With r2SCAN+rVV10, we obtain for an unsupported (-111) nanosheet comprising 4 cationic layers of m-HfO₂ (P21/c) (unpassivated) (remark: not checked against measurements; the k-mesh can miss a band edge) an average ionization potential of the two surfaces of 6.84 eV, a mean electron affinity of the two faces of 2.56 eV and a calculated E_gap (counting any surface states) of 4.28 eV.
With HSE06 on r2SCAN+rVV10 geometries, we obtain for a freestanding (101)-oriented ZrO₂ thin film 8 cation layers thick, cut from the ferroelectric orthorhombic Pca2_1 phase (biaxially strained by +1.5%, positive and negative faces capped with OH⁻ and H⁺ respectively, 1 of each per 38 Å² cell, polar axis [001]) (remark: not checked against measurements; sensitive to the arrangement of H; the k-mesh can miss a band edge) an IP of the P+ surface of 7.71 eV, an ionization potential of the negatively polarized surface of 6.04 eV, an EA (positive polar face) of 3.28 eV, an electron affinity χ of the negatively poled surface of 1.61 eV and a calculated E_gap (counting any surface states) of 4.43 eV.
With one-shot HSE06 on r2SCAN+rVV10 orbitals and geometries, we obtain for a free-standing (01-11) film of 6 cation layers cut from hexagonal (P-3m1) La2O3 (indexed using lattice parameters 3.9, 3.9 and 6.1 Å, 2×1 simulation cell, 3 HCl per 55 Å² added to each of the two surfaces) (remark: this method missed its lab check; sensitive to the arrangement of H; the k-mesh can miss a band edge) an ionisation potential from the bulk valence band maximum at the higher-vacuum-level face of 8.23 eV and an ionization energy from the bulk VBM at the surface with the lower vacuum level of 8.18 eV.
With one-shot HSE06 on r2SCAN+rVV10 orbitals and geometries, we obtain for an unsupported 2-cation-layer Hf₀.₅Zr₀.₅O₂ (010) slab cleaved from the centrosymmetric orthorhombic Pbcn phase (orientation given in the axes of a 4.9 × 5.7 × 5.2 Å cell, Hf planes alternating with Zr planes, both faces clean) (remark: not checked against measurements; it may have no barrier to the lower form; only metastable; the k-mesh can miss a band edge) an IP (surface with the higher vacuum level) of 6.13 eV, a lower of the two faces' vacuum levels minus the valence band edge energy of 5.85 eV, an electron affinity E_ea of the termination with the higher vacuum energy of 1.49 eV, an electron affinity χ at the face with the lower vacuum level of 1.21 eV and a calculated E_gap (counting any surface states) of 4.64 eV.
Calculations on a free-standing (0001) film of 8 cation layers cut from α (corundum, R-3c) Al2O3 (indexed on a 4.8 × 4.8 × 13.0 Å cell, with 1 × (O replaced by NH) on each face per 20 Å² cell) with one-shot HSE06 on r2SCAN+rVV10 orbitals and geometries (remark: not checked against measurements; sensitive to the arrangement of H; the k-mesh can miss a band edge) yield an average ionization potential of the two surfaces of 6.09 eV, a mean electron affinity of the two faces of 0.88 eV and a calculated E_gap (counting any surface states) of 5.21 eV.